Computed values

Formula, Symmetry, Method, Mean atomic volume [Å³ per atom]
Li4Se3S, "P3m1, #156", DFT (LDA), 17.4